Relaxed structures from a DFT study of these cases:
- W on Ga's site with added H near the interface of amorphous Al2O3 on β-Ga2O3(-201)
- W on Ga's site near the interface of amorphous Al2O3 on β-Ga2O3(-201)

They can include metastable forms and reference structures, such as a clean host or a free molecule. Learned potentials proposed many of the starting structures, and made any amorphous part.

A periodic cell (Al48Ga59O162W, net moment 3 μB), relaxed in HSE06:
270
Lattice="10.5862 0 0 0.3246 10.5813 0 0 0 25.3893" pbc="T T T"
Al 0.463 9.947 0.024
Ga 5.97 8.695 0.114
Ga 3.674 6.67 0.215
Ga 9.874 2.265 0.348
Ga 7.833 0.157 0.419
Ga 1.685 4.247 0.436
O 3.373 4.866 0.814
O 5.446 6.954 0.77
O 7.606 9.089 1.023
O 0.985 2.68 1.073
O 0.398 5.527 1.066
O 4.763 9.964 1.101
O 9.593 0.478 1.171
O 3.882 1.919 1.236
O 6.204 4.027 1.156
O 8.392 6.144 1.162
O 6.651 1.444 1.258
O 2.611 7.702 1.287
O 10.488 8.504 1.312
O 1.846 10.437 1.315
O 8.813 3.396 1.411
Ga 6.45 5.899 2.01
Ga 4.337 3.774 2.078
Ga 2.073 1.613 2.226
Ga 1.038 7.201 2.245
Ga 8.689 8.038 2.18
Ga 3.214 9.288 2.159
Ga 5.065 0.805 2.413
Ga 7.267 2.912 2.475
Ga 9.375 4.959 2.475
Ga 10.842 10.121 2.622
O 2.757 3.227 3.147
O 4.932 5.327 3.111
O 7.113 7.377 3.138
O 3.313 0.398 3.294
O 5.502 2.537 3.329
O 9.892 6.728 3.258
O 7.663 4.649 3.356
O 2.073 6.042 3.425
O 4.287 8.197 3.413
O 1.483 8.845 3.406
O 9.252 9.466 3.441
O 0.619 1.092 3.474
O 6.453 10.266 3.502
O 8.322 1.778 3.595
O 10.52 3.94 3.562
Ga 3.782 6.508 3.953
Ga 5.985 8.547 4.008
Ga 7.79 0.115 4.149
Ga 10.005 2.278 4.141
Ga 1.656 4.37 4.062
Ga 9.758 6.89 5.131
Ga 3.197 0.529 5.153
Ga 5.381 2.656 5.188
Ga 7.562 4.776 5.205
Ga 1.384 8.963 5.245
O 4.899 0.968 5.704
O 7.076 3.091 5.743
O 9.267 5.214 5.715
O 0.854 7.288 5.733
O 3.07 9.441 5.741
O 4.233 3.849 5.94
O 1.5 4.496 5.926
O 6.415 5.966 5.95
O 3.671 6.614 5.86
O 8.611 8.061 5.946
O 5.867 8.714 5.89
O 7.689 0.265 5.989
O 2.068 1.726 5.959
O 9.875 2.398 5.989
O 10.8 10.171 5.989
Ga 4.855 5.392 6.939
Ga 4.101 8.363 6.938
Ga 0.506 1.151 6.976
Ga 8.107 2.038 7.008
Ga 2.684 3.263 6.965
Ga 10.29 4.154 6.979
Ga 1.9 6.243 6.954
Ga 7.055 7.498 6.955
Ga 9.229 9.598 6.979
Ga 6.256 10.494 6.966
O 2.519 7.801 7.946
O 9.315 0.79 7.998
O 6.545 1.459 7.991
O 0.918 2.919 7.986
O 8.727 3.586 7.998
O 3.109 5.035 7.977
O 0.34 5.676 7.982
O 5.277 7.136 7.971
O 7.453 9.241 7.985
O 4.713 9.912 7.958
O 1.551 0.089 8.203
O 3.732 2.202 8.198
O 5.893 4.333 8.214
O 8.087 6.431 8.212
O 10.261 8.53 8.209
Ga 1.369 8.992 8.739
Ga 3.246 0.521 8.761
Ga 5.408 2.656 8.787
Ga 7.578 4.771 8.801
Ga 9.779 6.856 8.794
Ga 0.792 3.056 9.845
Ga 2.986 5.134 9.846
Ga 5.19 7.26 9.838
Ga 7.344 9.37 9.848
Ga 9.195 0.919 9.853
O 0.299 1.379 10.398
O 2.499 3.454 10.389
O 4.662 5.605 10.437
O 6.879 7.687 10.413
O 9.027 9.824 10.408
O 5.886 0.01 10.617
O 3.133 0.661 10.618
O 8.043 2.114 10.636
O 5.307 2.78 10.649
O 10.2 4.221 10.632
O 1.76 6.251 10.621
O 4.084 8.506 10.59
O 1.2 9.17 10.589
O 7.473 4.891 10.667
O 9.661 6.994 10.659
Ga 1.343 0.326 11.621
Ga 4.68 10.022 11.636
Ga 6.496 1.541 11.652
Ga 3.538 2.408 11.651
Ga 8.66 3.648 11.661
Ga 5.701 4.536 11.705
Ga 0.231 5.728 11.687
Ga 7.9 6.635 11.703
W 2.431 7.893 11.699
Ga 10.051 8.757 11.66
O 1.981 1.836 12.631
O 10.707 10.294 12.629
O 4.748 1.178 12.719
O 6.935 3.299 12.741
O 4.142 3.933 12.66
O 6.356 6.06 12.7
O 8.512 8.187 12.66
O 2.916 9.709 12.68
O 7.526 0.455 12.85
O 9.712 2.582 12.844
O 9.122 5.409 12.776
O 0.616 7.517 12.801
O 1.305 4.681 12.871
O 5.687 8.911 12.852
O 3.55 6.759 13.012
Ga 9.222 0.905 13.364
Ga 0.815 3.009 13.403
Ga 7.366 9.365 13.428
Ga 2.986 5.098 13.487
Ga 5.217 7.258 13.495
Al 4.677 1.216 14.526
Al 6.892 3.384 14.54
Al 2.804 9.754 14.45
Al 9.147 5.494 14.601
Al 0.552 7.644 14.619
O 6.302 1.765 15.009
O 4.461 10.161 14.955
O 8.549 3.877 15.081
O 0.192 5.975 15.129
O 2.162 8.25 15.15
O 1.3 0.252 15.158
O 9.091 0.985 15.199
O 0.738 2.909 15.229
O 5.675 4.531 15.225
O 2.878 5.019 15.291
O 8.026 6.675 15.327
O 5.367 7.376 15.337
O 7.275 9.498 15.269
O 3.534 2.307 15.374
O 9.988 8.762 15.416
Al 6.452 6.066 15.937
Al 1.857 1.716 16.022
Al 7.314 0.68 16.126
Al 4.068 3.891 16.13
Al 9.648 2.734 16.221
Al 5.579 9.059 16.179
Al 10.501 10.362 16.188
Al 8.465 8.301 16.443
Al 1.37 5.157 16.463
Al 2.343 8.321 16.96
O 5.65 0.13 17.071
O 0.114 1.377 17.134
O 7.979 2.265 17.072
O 10.492 4.174 17.193
O 8.726 10.213 17.248
O 1.511 6.795 17.345
O 3.953 9.05 17.258
O 6.938 5.251 17.41
O 6.765 8.09 17.354
O 2.66 4.184 17.46
O 1.045 9.463 17.458
O 2.608 1.034 17.554
O 5.101 3.524 17.686
O 9.317 7.197 17.715
Al 4.096 0.14 17.919
Al 6.984 3.409 18.098
Al 1.082 0.429 18.293
Al 8.216 5.951 18.374
Al 3.821 4.123 18.748
Al 0.336 7.425 18.696
Al 7.795 0.541 18.828
Al 10.223 4.109 18.923
O 8.473 4.261 18.986
Al 6.635 8.276 19.124
O 6.63 1.92 19.174
O 10.705 5.75 19.561
O 2.108 7.908 19.631
O 4.369 0.447 19.667
O 4.179 5.571 19.678
O 7.485 6.81 19.73
O 4.928 8.347 19.715
O 7.551 9.637 19.716
O 9.142 0.689 19.901
O 0.462 2.877 19.867
O 10.309 8.589 19.926
O 1.164 0.178 19.961
O 3.488 2.943 20.016
Al 3.613 7.185 20.125
Al 5.218 2.069 20.283
Al 1.936 3.071 20.827
Al 1.234 9.109 20.848
Al 4.415 9.718 20.797
Al 10.526 1.278 20.909
Al 9.064 9.609 20.87
O 5.81 3.724 20.977
Al 0.325 5.823 21.309
Al 5.032 5.304 21.351
Al 7.989 6.499 21.403
O 1.664 4.662 21.672
O 9.24 5.239 21.841
O 4.096 6.87 21.808
O 2.917 9.43 21.767
O 8.651 8.034 21.924
O 10.601 10.243 21.923
O 5.408 1.478 21.977
O 1.565 1.829 21.96
O 0.905 7.322 22.005
O 6.41 6.246 22.082
O 5.542 9.326 22.085
O 9.492 2.212 22.244
O 8.147 10.541 22.332
Al 6.162 0.072 22.751
Al 5.606 3.138 22.764
O 4.289 4.414 22.772
Al 5.485 7.654 22.825
Al 8.887 3.737 22.904
Al 9.264 0.649 23.217
Al 2.648 4.766 23.17
O 7.19 3.7 23.494
Al 3.105 9.416 23.556
Al 1.733 1.726 23.681
Al 0.977 7.377 23.734
Al 8.627 8.307 23.669
O 6.919 7.979 23.985
O 3.051 0.538 24.101
O 2.054 3.416 24.148
O 2.195 6.14 24.213
O 9.864 7.051 24.24
O 4.268 8.168 24.186
O 1.528 8.957 24.262
O 0.236 1.033 24.361
O 5.27 2.421 24.408
O 9.744 4.156 24.413
O 9.418 9.734 24.405
O 6.192 10.504 24.502
O 8.26 1.677 24.681
Al 4.488 0.976 25.144
Al 6.817 2.88 25.148
Al 9.583 5.668 25.297

A periodic cell (Al48Ga59O162W, charge -1, net moment 2 μB), relaxed in HSE06:
270
Lattice="10.5862 0 0 0.3246 10.5813 0 0 0 25.3893" pbc="T T T"
Al 0.464 9.941 0.025
Ga 5.97 8.694 0.112
Ga 3.676 6.663 0.218
Ga 9.875 2.258 0.348
Ga 7.833 0.157 0.416
Ga 1.687 4.24 0.441
O 3.378 4.86 0.796
O 5.449 6.951 0.754
O 0.404 5.523 1.05
O 7.612 9.085 1.006
O 0.987 2.669 1.059
O 6.206 4.025 1.144
O 8.395 6.141 1.148
O 4.765 9.964 1.085
O 9.592 0.477 1.162
O 6.654 1.447 1.24
O 3.884 1.915 1.226
O 2.609 7.705 1.27
O 10.492 8.506 1.298
O 1.845 10.435 1.304
O 8.807 3.396 1.389
Ga 6.451 5.897 2.005
Ga 4.339 3.772 2.074
Ga 2.074 1.61 2.225
Ga 1.04 7.202 2.242
Ga 8.69 8.037 2.176
Ga 3.214 9.285 2.157
Ga 5.062 0.804 2.412
Ga 7.267 2.912 2.471
Ga 9.373 4.96 2.47
Ga 10.843 10.12 2.621
O 2.754 3.228 3.13
O 4.932 5.326 3.097
O 7.113 7.376 3.123
O 9.894 6.729 3.245
O 3.313 0.394 3.285
O 5.503 2.534 3.319
O 7.663 4.647 3.345
O 2.076 6.04 3.412
O 4.288 8.194 3.4
O 1.486 8.843 3.397
O 9.251 9.466 3.429
O 0.619 1.092 3.465
O 10.523 3.937 3.547
O 6.456 10.262 3.489
O 8.325 1.775 3.581
Ga 3.785 6.505 3.956
Ga 5.986 8.543 4.009
Ga 7.789 0.114 4.149
Ga 10.006 2.278 4.143
Ga 1.659 4.37 4.062
Ga 9.757 6.891 5.126
Ga 3.196 0.529 5.15
Ga 5.38 2.657 5.184
Ga 7.561 4.777 5.2
Ga 1.384 8.962 5.242
O 4.9 0.966 5.699
O 7.077 3.09 5.738
O 9.268 5.213 5.71
O 0.854 7.287 5.73
O 3.07 9.439 5.739
O 4.23 3.85 5.935
O 1.497 4.496 5.926
O 6.413 5.968 5.945
O 3.669 6.616 5.862
O 8.61 8.063 5.943
O 5.865 8.716 5.891
O 7.688 0.268 5.988
O 2.066 1.726 5.956
O 9.872 2.398 5.989
O 10.799 10.172 5.984
Ga 4.854 5.392 6.937
Ga 4.1 8.363 6.941
Ga 0.506 1.15 6.973
Ga 8.106 2.039 7.008
Ga 2.683 3.263 6.962
Ga 10.289 4.156 6.979
Ga 1.899 6.244 6.956
Ga 7.055 7.498 6.952
Ga 9.23 9.598 6.976
Ga 6.254 10.494 6.967
O 9.315 0.789 8
O 6.545 1.458 7.997
O 0.918 2.918 7.988
O 8.729 3.585 8.005
O 3.108 5.032 7.98
O 0.341 5.674 7.99
O 5.278 7.135 7.974
O 2.521 7.798 7.954
O 7.454 9.242 7.987
O 4.712 9.911 7.966
O 1.545 0.092 8.212
O 3.727 2.205 8.205
O 5.889 4.336 8.22
O 8.083 6.434 8.219
O 10.257 8.534 8.218
Ga 1.368 8.991 8.743
Ga 3.244 0.522 8.763
Ga 5.407 2.657 8.788
Ga 7.577 4.771 8.802
Ga 9.778 6.857 8.796
Ga 0.79 3.056 9.842
Ga 2.984 5.135 9.844
Ga 5.189 7.259 9.836
Ga 7.343 9.37 9.845
Ga 9.193 0.92 9.85
O 0.293 1.383 10.414
O 2.493 3.458 10.405
O 6.874 7.691 10.429
O 9.022 9.829 10.424
O 4.659 5.607 10.453
O 5.887 0.008 10.63
O 3.13 0.663 10.628
O 8.043 2.112 10.649
O 10.201 4.218 10.646
O 1.761 6.248 10.637
O 4.085 8.503 10.605
O 1.197 9.172 10.6
O 5.304 2.781 10.658
O 7.471 4.892 10.677
O 9.659 6.995 10.669
Ga 1.341 0.327 11.624
Ga 4.678 10.022 11.637
Ga 6.493 1.541 11.653
Ga 3.536 2.408 11.654
Ga 8.657 3.648 11.663
Ga 5.7 4.536 11.707
Ga 0.229 5.727 11.689
Ga 7.899 6.635 11.705
W 2.429 7.894 11.705
Ga 10.049 8.758 11.662
O 1.983 1.832 12.647
O 10.708 10.292 12.645
O 4.746 1.178 12.729
O 4.144 3.929 12.676
O 6.358 6.056 12.718
O 8.514 8.185 12.675
O 2.914 9.709 12.688
O 6.933 3.299 12.751
O 9.121 5.41 12.788
O 0.616 7.518 12.81
O 7.519 0.461 12.866
O 9.705 2.587 12.861
O 1.299 4.685 12.887
O 5.681 8.916 12.869
O 3.545 6.763 13.027
Ga 9.22 0.905 13.363
Ga 0.814 3.008 13.404
Ga 7.364 9.366 13.427
Ga 2.984 5.097 13.487
Ga 5.216 7.258 13.496
Al 4.675 1.218 14.528
Al 6.889 3.385 14.543
Al 2.802 9.755 14.454
Al 9.145 5.494 14.605
Al 0.551 7.644 14.619
O 6.298 1.768 15.022
O 4.457 10.165 14.968
O 8.544 3.879 15.096
O 0.189 5.977 15.14
O 1.298 0.25 15.169
O 9.089 0.987 15.204
O 0.736 2.908 15.235
O 5.672 4.53 15.235
O 2.16 8.251 15.157
O 2.876 5.021 15.296
O 8.026 6.674 15.339
O 5.365 7.376 15.344
O 7.273 9.498 15.273
O 3.532 2.307 15.383
O 9.988 8.761 15.422
Al 6.449 6.066 15.94
Al 1.857 1.717 16.024
Al 7.315 0.677 16.125
Al 4.066 3.892 16.132
Al 9.647 2.732 16.223
Al 5.579 9.059 16.18
Al 10.502 10.363 16.188
Al 8.464 8.301 16.443
Al 1.368 5.157 16.463
Al 2.342 8.321 16.963
O 5.651 0.127 17.079
O 0.112 1.376 17.14
O 7.981 2.259 17.085
O 10.492 4.174 17.197
O 8.728 10.211 17.249
O 1.512 6.794 17.35
O 3.951 9.049 17.263
O 6.932 5.253 17.417
O 6.766 8.09 17.358
O 2.658 4.184 17.464
O 1.042 9.46 17.463
O 2.606 1.033 17.558
O 5.099 3.522 17.691
O 9.317 7.197 17.719
Al 4.094 0.139 17.919
Al 6.983 3.409 18.102
Al 1.08 0.428 18.295
Al 8.214 5.954 18.375
Al 0.337 7.427 18.697
Al 7.799 0.547 18.823
Al 3.82 4.124 18.75
Al 10.223 4.112 18.926
O 8.473 4.264 18.989
Al 6.637 8.282 19.125
O 6.631 1.921 19.177
O 10.709 5.752 19.562
O 2.11 7.91 19.63
O 4.367 0.45 19.666
O 4.179 5.573 19.674
O 7.486 6.814 19.732
O 4.928 8.351 19.71
O 7.554 9.642 19.712
O 9.149 0.693 19.892
O 0.465 2.88 19.866
O 10.309 8.591 19.925
O 1.169 0.178 19.962
O 3.486 2.944 20.018
Al 3.615 7.188 20.122
Al 5.216 2.072 20.281
Al 1.935 3.073 20.83
Al 4.417 9.72 20.796
Al 10.528 1.278 20.91
Al 1.234 9.108 20.852
Al 9.065 9.614 20.871
O 5.809 3.726 20.97
Al 5.032 5.306 21.349
Al 0.325 5.825 21.31
Al 7.99 6.503 21.404
O 1.665 4.665 21.671
O 9.239 5.241 21.833
O 4.1 6.872 21.801
O 2.921 9.431 21.764
O 8.652 8.038 21.924
O 10.602 10.244 21.918
O 5.406 1.479 21.971
O 1.566 1.829 21.959
O 0.906 7.327 22
O 6.411 6.246 22.079
O 5.554 9.326 22.071
O 9.493 2.213 22.234
O 8.149 10.553 22.317
Al 6.166 0.074 22.744
Al 5.607 3.137 22.763
O 4.288 4.413 22.764
Al 5.488 7.658 22.824
Al 8.888 3.736 22.899
Al 9.263 0.652 23.219
Al 2.649 4.764 23.173
O 7.191 3.698 23.485
Al 3.106 9.419 23.556
Al 1.734 1.725 23.683
Al 0.98 7.377 23.733
Al 8.63 8.301 23.673
O 6.92 7.978 23.978
O 3.055 0.54 24.093
O 2.056 3.414 24.143
O 2.2 6.146 24.198
O 9.867 7.046 24.231
O 4.273 8.176 24.172
O 1.528 8.959 24.252
O 0.237 1.029 24.351
O 5.274 2.418 24.4
O 9.75 4.159 24.395
O 9.421 9.732 24.394
O 6.195 10.503 24.489
O 8.265 1.671 24.664
Al 4.493 0.972 25.144
Al 6.821 2.877 25.149
Al 9.587 5.661 25.29

A periodic cell (Al48Ga59HO162W), relaxed in r2SCAN:
271
Lattice="10.5862 0 0 0.3246 10.5813 0 0 0 25.3893" pbc="T T T"
Al 0.457 9.931 0.026
Ga 5.969 8.679 0.122
Ga 3.678 6.657 0.212
Ga 9.878 2.249 0.345
Ga 7.827 0.14 0.417
Ga 1.69 4.232 0.444
O 3.379 4.854 0.818
O 5.449 6.939 0.781
O 7.604 9.072 1.034
O 0.985 2.666 1.084
O 0.397 5.512 1.069
O 4.764 9.95 1.101
O 9.591 0.463 1.177
O 3.881 1.908 1.237
O 6.209 4.017 1.154
O 8.39 6.132 1.158
O 6.653 1.431 1.26
O 2.612 7.691 1.281
O 10.49 8.487 1.306
O 1.849 10.426 1.312
O 8.817 3.383 1.403
Ga 6.463 5.88 2.013
Ga 4.346 3.758 2.081
Ga 2.082 1.598 2.229
Ga 1.043 7.184 2.243
Ga 8.696 8.02 2.179
Ga 3.217 9.273 2.164
Ga 5.075 0.789 2.416
Ga 7.278 2.894 2.478
Ga 9.389 4.942 2.472
Ga 10.848 10.11 2.628
O 4.947 5.305 3.121
O 2.768 3.207 3.158
O 7.13 7.354 3.15
O 3.323 0.381 3.296
O 5.513 2.524 3.324
O 9.901 6.712 3.256
O 7.675 4.635 3.353
O 2.079 6.026 3.42
O 4.296 8.185 3.409
O 1.495 8.829 3.405
O 0.635 1.073 3.488
O 9.267 9.438 3.455
O 6.467 10.251 3.5
O 8.337 1.757 3.59
O 10.527 3.924 3.566
Ga 3.792 6.492 3.945
Ga 5.998 8.53 4.005
Ga 1.666 4.354 4.064
Ga 7.804 0.095 4.154
Ga 10.016 2.26 4.152
Ga 9.765 6.886 5.127
Ga 3.213 0.52 5.155
Ga 5.397 2.653 5.182
Ga 7.576 4.772 5.203
Ga 1.393 8.956 5.247
O 4.918 0.963 5.697
O 7.099 3.079 5.732
O 9.28 5.211 5.727
O 0.863 7.278 5.734
O 3.081 9.43 5.743
O 3.679 6.604 5.849
O 4.236 3.845 5.913
O 1.5 4.482 5.928
O 6.429 5.973 5.932
O 5.887 8.713 5.884
O 7.709 0.258 5.994
O 2.077 1.71 5.965
O 9.885 2.389 5.999
O 8.634 8.059 5.962
O 10.812 10.169 5.989
Ga 4.873 5.384 6.923
Ga 1.916 6.229 6.938
Ga 4.12 8.355 6.924
Ga 0.524 1.132 6.997
Ga 8.126 2.037 7.01
Ga 2.703 3.245 6.96
Ga 10.306 4.145 6.984
Ga 7.067 7.498 6.959
Ga 9.258 9.592 7
Ga 6.282 10.491 6.957
O 3.123 5.006 7.948
O 2.549 7.761 7.948
O 4.74 9.912 7.936
O 9.333 0.781 8.009
O 6.573 1.446 7.997
O 0.93 2.897 7.991
O 8.75 3.583 8.015
O 0.372 5.662 8.008
O 5.287 7.136 7.955
O 7.482 9.234 7.993
O 5.934 4.298 8.147
O 1.567 0.063 8.236
O 3.748 2.188 8.197
O 8.097 6.441 8.223
O 10.313 8.536 8.24
Ga 3.273 0.498 8.771
Ga 5.429 2.647 8.778
Ga 7.585 4.775 8.797
Ga 9.798 6.858 8.782
Ga 1.438 8.954 8.792
Ga 0.78 3.041 9.846
Ga 3.035 5.092 9.809
Ga 5.099 7.317 9.824
Ga 9.191 0.912 9.863
Ga 7.351 9.373 9.854
O 4.755 5.534 10.263
O 3.938 8.71 10.341
O 0.305 1.353 10.412
O 2.485 3.449 10.386
O 6.803 7.714 10.432
O 9.054 9.802 10.418
O 5.887 0.051 10.572
O 3.127 0.714 10.628
O 8.041 2.133 10.615
O 5.303 2.802 10.642
O 10.209 4.237 10.625
O 7.477 4.917 10.669
O 1.91 6.257 10.704
O 9.689 6.995 10.651
O 1.34 9.044 10.674
Ga 1.363 0.302 11.628
Ga 6.497 1.564 11.647
Ga 3.525 2.426 11.646
Ga 4.684 10.068 11.599
Ga 8.658 3.667 11.656
Ga 5.692 4.554 11.668
Ga 0.233 5.75 11.691
Ga 7.837 6.645 11.714
H 4.205 7.094 11.651
Ga 10.097 8.714 11.662
W 2.67 7.785 11.774
O 4.094 4.007 12.616
O 10.727 10.265 12.629
O 4.747 1.224 12.709
O 1.986 1.815 12.657
O 6.915 3.318 12.726
O 6.241 6.091 12.698
O 8.52 8.17 12.652
O 2.964 9.691 12.68
O 7.522 0.447 12.822
O 9.679 2.554 12.826
O 9.086 5.419 12.768
O 0.679 7.505 12.781
O 5.686 8.979 12.8
O 1.242 4.628 12.858
Ga 5.001 7.333 13.345
Ga 9.216 0.869 13.353
Ga 0.772 2.956 13.405
O 3.11 6.807 13.395
Ga 7.362 9.351 13.412
Ga 2.888 5 13.558
Al 4.665 1.225 14.514
Al 6.872 3.389 14.528
Al 2.779 9.788 14.463
Al 9.129 5.5 14.596
Al 0.565 7.64 14.615
O 4.444 10.175 14.945
O 6.292 1.766 14.992
O 1.271 0.295 15.141
O 8.531 3.878 15.067
O 10.767 5.972 15.122
O 9.074 0.983 15.187
O 0.712 2.934 15.235
O 5.63 4.516 15.203
O 5.316 7.407 15.225
O 2.121 8.316 15.197
O 7.26 9.5 15.25
O 7.997 6.685 15.297
O 3.516 2.308 15.367
O 2.844 4.973 15.35
O 9.971 8.759 15.393
Al 6.392 6.09 15.863
Al 1.834 1.741 16.035
Al 7.292 0.677 16.113
Al 4.06 3.869 16.149
Al 5.543 9.054 16.137
Al 9.617 2.741 16.219
Al 10.476 10.36 16.187
Al 8.439 8.292 16.407
Al 1.331 5.141 16.49
Al 2.32 8.328 16.992
O 5.635 0.134 17.055
O 0.09 1.39 17.137
O 7.953 2.264 17.061
O 10.441 4.182 17.199
O 8.71 10.208 17.235
O 1.484 6.789 17.348
O 6.72 8.079 17.316
O 3.938 9.053 17.256
O 6.897 5.257 17.351
O 2.598 4.14 17.502
O 1.014 9.474 17.465
O 2.591 1.037 17.555
O 5.07 3.512 17.693
O 9.286 7.193 17.694
Al 4.085 0.142 17.914
Al 6.954 3.407 18.087
Al 1.059 0.441 18.297
Al 8.166 5.949 18.332
Al 0.297 7.417 18.688
Al 7.777 0.535 18.817
Al 3.785 4.106 18.762
Al 10.181 4.107 18.932
O 8.425 4.267 18.977
Al 6.603 8.271 19.095
O 6.611 1.912 19.168
O 10.686 5.746 19.559
O 2.093 7.911 19.618
O 4.359 0.439 19.665
O 4.16 5.56 19.674
O 7.454 6.804 19.706
O 4.906 8.337 19.711
O 7.526 9.627 19.699
O 9.126 0.683 19.89
O 0.435 2.874 19.87
O 10.284 8.582 19.921
O 1.153 0.176 19.964
O 3.474 2.926 20.034
Al 3.593 7.175 20.122
Al 5.205 2.058 20.285
Al 1.915 3.062 20.829
Al 1.216 9.102 20.849
Al 4.4 9.71 20.795
Al 10.507 1.27 20.908
Al 9.039 9.599 20.863
O 5.803 3.716 20.973
Al 5.02 5.296 21.346
Al 0.314 5.819 21.307
Al 7.973 6.49 21.377
O 1.651 4.656 21.675
O 9.226 5.232 21.83
O 4.076 6.86 21.807
O 2.902 9.423 21.769
O 8.632 8.023 21.917
O 10.585 10.232 21.922
O 5.389 1.468 21.981
O 1.55 1.818 21.964
O 0.896 7.323 21.998
O 6.399 6.236 22.073
O 5.531 9.312 22.085
O 9.477 2.203 22.238
O 8.132 10.539 22.319
Al 6.149 0.061 22.749
Al 5.599 3.131 22.767
O 4.284 4.408 22.775
Al 5.476 7.638 22.826
Al 8.88 3.732 22.895
Al 9.249 0.639 23.216
Al 2.64 4.754 23.174
O 7.185 3.698 23.494
Al 3.097 9.404 23.558
Al 1.731 1.712 23.684
Al 0.973 7.366 23.732
Al 8.619 8.283 23.667
O 6.911 7.957 23.99
O 3.05 0.525 24.104
O 2.057 3.4 24.155
O 2.186 6.128 24.216
O 9.86 7.034 24.235
O 4.261 8.152 24.191
O 1.52 8.947 24.262
O 0.23 1.02 24.361
O 5.266 2.411 24.411
O 9.751 4.141 24.402
O 9.406 9.718 24.402
O 6.195 10.491 24.504
O 8.255 1.663 24.676
Al 4.485 0.964 25.147
Al 6.817 2.874 25.147
Al 9.581 5.65 25.293
